Calculated properties

When Mn diffusion by exchange with a vacancy in intermetallic NiAl [Pm-3m, No. 221] (Ni-site substitutional–vacancy pair, vacancy also on the Ni site) is calculated with RPBE on r2SCAN geometries, the local magnetic moment on Mn in the most stable configuration is 2.53 μB.
We ran scalar-relativistic MP2 on an isolated pair of neutral Ni and La atoms (lowest electronic state found, relative to the separate atoms) (remark: not checked against measurements) and found that its interatomic potential energy U(r) at r = 0.45 Å is 3119.4 eV, its interatomic potential energy U(r) at r = 0.5 Å is 2223.1 eV, its interatomic potential energy U(r) at r = 0.6 Å is 1216.5 eV, its interatomic potential energy U(r) at r = 0.7 Å is 705.5 eV, its interatomic potential energy U(r) at r = 0.8 Å is 413.1 eV and its interatomic potential energy U(r) at r = 0.9 Å is 240.3 eV.
We ran r2SCAN on an O atom (bonded to 4 Zn; 3.06 Å from the defect) at an O vacancy (charge 0; the missing O was bonded to 1 Ga and 2 Zn; nearest metals Zn at 1.5 Å, Ga at 1.6 Å, Zn at 1.8 Å, Zn at 3.4 Å and In at 3.6 Å) in amorphous oxide with a metal composition of In:Ga:Zn = 1:1:4 (remark: such values missed their lab check; a learned potential made the glass) and found that its electric quadrupole coupling constant C_Q of the O-17 nucleus is -1.62 MHz and its η (EFG) is 0.20.
We ran scalar-relativistic r2SCAN on a pair of neutral N and Bi atoms in vacuum (spin-polarized (unrestricted), lowest state found) and found that its ⟨S²⟩ at 0.5 Å is 2.01, its ⟨S²⟩ at 0.6 Å is 2.01, its ⟨S²⟩ at 0.7 Å is 2.01, its ⟨S²⟩ at 0.8 Å is 2.01, its ⟨S²⟩ at 0.9 Å is 2.01 and its ⟨S²⟩ at 1 Å is 2.01.